Computed values

Task: estimate the SCAN result for Fe3PtNi4 [Pmmm].
Answer: total magnetic moment per atom 1.49 Bohr magnetons per atom

Task: estimate the DFT-r2SCAN result for Ag3NaTe4V [P-43m].
Answer: total magnetic moment per atom 0.11 Bohr magnetons per atom

Q: What does r2SCANh give for O6Sc2TiV [R3] (remark: not the ground state)?
A: The total magnetic moment per atom is 0.30 Bohr magnetons per atom.

Q: What does HSEsol give for Co4SiGe [Pmc21] (on the lattice of Ru4SiGe)?
A: The total magnetic moment per atom is 1.00 Bohr magnetons per atom.

Q: What does BEEF-vdW give for MnO4Ti [P2_1/c]?
A: The total magnetic moment per atom is 0.00 Bohr magnetons per atom.

Q: What does TASK give for CrGaBr2F [P4/mmm] (spins ferromagnetic)?
A: The total magnetic moment per atom is 0.80 Bohr magnetons per atom.

Task: estimate the DFT-PBEsol result for Ag7Co [Fm-3m] (on the lattice of CoPd7).
Answer: total magnetic moment per atom 0.14 Bohr magnetons per atom

Task: estimate the DFT-PBEsol result for Mo4MnGaSe8 [F-43m] (-3% biaxial strain in the (111) plane, other dimensions held).
Answer: total magnetic moment per atom 0.29 Bohr magnetons per atom